* LiYS2 (space group #166): DFT-PBEsol bulk modulus 53 GPa